Crystal	Theory	Remark	Result
In0.25Ga0.75As0.8125Sb0.1875/GaAs0.4375Sb0.5625 on InP(001)	HSE06 with spin–orbit coupling	-	CBO (GaAs0.4375Sb0.5625 − In0.25Ga0.75As0.8125Sb0.1875) 0.378 eV; VBO (In0.25Ga0.75As0.8125Sb0.1875 − GaAs0.4375Sb0.5625) -0.244 eV; calculated energy gap of In0.25Ga0.75As0.8125Sb0.1875 0.558 eV; calculated energy gap of GaAs0.4375Sb0.5625 0.693 eV
interface of Ge with SiGe (Ge fraction 0.125), strained to Si0.25Ge0.75 (001)	HSE06 with spin–orbit coupling	-	CBO (Si0.875Ge0.125 − Ge) -0.632 eV; VBO (Ge − Si0.875Ge0.125) 0.590 eV; calculated energy gap of Ge 0.704 eV; calculated energy gap of Si0.875Ge0.125 0.662 eV
interface of LaScO3 with PbZrO3, strained to PbZrO3 (001)	a dielectric-dependent hybrid with spin–orbit coupling	this method failed a lab check: barrier for electrons	CBO (PbZrO3 − LaScO3) -1.789 eV
interface of GaAs with In0.5Al0.1875Ga0.3125P, strained to GaAs (001)	HSE06 with spin–orbit coupling	-	CBO (In0.5Al0.1875Ga0.3125P − GaAs) 0.292 eV; VBO (GaAs − In0.5Al0.1875Ga0.3125P) 0.564 eV; calculated energy gap of GaAs 1.304 eV; calculated energy gap of In0.5Al0.1875Ga0.3125P 2.160 eV
InP/In0.0625Ga0.9375As0.75Sb0.25 on InP(001)	HSE06 with spin–orbit coupling	-	CBO (In0.0625Ga0.9375As0.75Sb0.25 − InP) -0.083 eV; VBO (InP − In0.0625Ga0.9375As0.75Sb0.25) -0.720 eV; calculated energy gap of InP 1.384 eV; calculated energy gap of In0.0625Ga0.9375As0.75Sb0.25 0.582 eV
Ge/Hg0.5Zn0.5S0.875Se0.125 on GaAs(110)	HSE06 with spin–orbit coupling	this method failed a lab check: barrier for electrons	CBO (Hg0.5Zn0.5S0.875Se0.125 − Ge) -0.523 eV
KTaO3/K0.5Na0.5NbO3 on PrScO3(001)	a dielectric-dependent hybrid with spin–orbit coupling	this method failed a lab check: barrier for electrons	CBO (K0.5Na0.5NbO3 − KTaO3) -0.574 eV
Si0.59375Ge0.40625/Si0.75Ge0.25 on Si0.75Ge0.25(001)	HSE06 with spin–orbit coupling	-	CBO (Si0.75Ge0.25 − Si0.59375Ge0.40625) -0.094 eV; VBO (Si0.59375Ge0.40625 − Si0.75Ge0.25) 0.162 eV; calculated energy gap of Si0.59375Ge0.40625 0.951 eV; calculated energy gap of Si0.75Ge0.25 1.020 eV
interface of Hg0.125Zn0.875S0.1875Se0.8125 with GaAs, strained to GaAs (110)	HSE06 with spin–orbit coupling	this method failed a lab check: barrier for electrons	CBO (GaAs − Hg0.125Zn0.875S0.1875Se0.8125) 0.191 eV
InAs/In0.5625Ga0.4375As0.8125Sb0.1875 on InP(001)	HSE06 with spin–orbit coupling	-	CBO (In0.5625Ga0.4375As0.8125Sb0.1875 − InAs) 0.198 eV; VBO (InAs − In0.5625Ga0.4375As0.8125Sb0.1875) -0.110 eV; calculated energy gap of InAs 0.319 eV; calculated energy gap of In0.5625Ga0.4375As0.8125Sb0.1875 0.407 eV
β-AlIn0.25Ga0.75O3/β-Al0.25In0.25Ga1.5O3 on β-Ga2O3(−201)	a dielectric-dependent hybrid with spin–orbit coupling	-	CBO (β-Al0.25In0.25Ga1.5O3 − β-AlIn0.25Ga0.75O3) -0.502 eV; calculated energy gap of β-AlIn0.25Ga0.75O3 5.746 eV; calculated energy gap of β-Al0.25In0.25Ga1.5O3 5.051 eV
interface of In0.8125Al0.1875As0.1875Sb0.8125 with InAlSb (In fraction 0.5625), strained to InSb (001)	HSE06 with spin–orbit coupling	-	CBO (In0.5625Al0.4375Sb − In0.8125Al0.1875As0.1875Sb0.8125) 0.476 eV; VBO (In0.8125Al0.1875As0.1875Sb0.8125 − In0.5625Al0.4375Sb) 0.034 eV; calculated energy gap of In0.8125Al0.1875As0.1875Sb0.8125 0.094 eV; calculated energy gap of In0.5625Al0.4375Sb 0.604 eV
interface of CdMgTe (Cd fraction 0.0625) with Cd0.1875Mg0.8125Se0.1875Te0.8125, strained to Cd0.0625Mg0.9375Te (001)	HSE06 with spin–orbit coupling	-	CBO (Cd0.1875Mg0.8125Se0.1875Te0.8125 − Cd0.0625Mg0.9375Te) -0.304 eV; VBO (Cd0.0625Mg0.9375Te − Cd0.1875Mg0.8125Se0.1875Te0.8125) -0.072 eV; calculated energy gap of Cd0.0625Mg0.9375Te 2.835 eV; calculated energy gap of Cd0.1875Mg0.8125Se0.1875Te0.8125 2.459 eV
GaP0.625Sb0.375/In0.1875Ga0.8125As0.4375P0.5625 on In0.4375Al0.5625P(001)	HSE06 with spin–orbit coupling	-	CBO (In0.1875Ga0.8125As0.4375P0.5625 − GaP0.625Sb0.375) -0.226 eV; VBO (GaP0.625Sb0.375 − In0.1875Ga0.8125As0.4375P0.5625) 0.492 eV; calculated energy gap of GaP0.625Sb0.375 1.385 eV; calculated energy gap of In0.1875Ga0.8125As0.4375P0.5625 1.650 eV
interface of AlP with In0.0625Al0.8125Ga0.125P, strained to AlP (001)	HSE06 with spin–orbit coupling	-	CBO (In0.0625Al0.8125Ga0.125P − AlP) 0.096 eV; VBO (AlP − In0.0625Al0.8125Ga0.125P) -0.136 eV; calculated energy gap of AlP 2.250 eV; calculated energy gap of In0.0625Al0.8125Ga0.125P 2.210 eV
interface of β-Al1.25In0.5Ga0.25O3 with β-Al0.5In0.25Ga1.25O3, strained to β-Ga2O3 (−201)	a dielectric-dependent hybrid with spin–orbit coupling	-	CBO (β-Al0.5In0.25Ga1.25O3 − β-Al1.25In0.5Ga0.25O3) -0.366 eV; calculated energy gap of β-Al1.25In0.5Ga0.25O3 5.586 eV; calculated energy gap of β-Al0.5In0.25Ga1.25O3 5.183 eV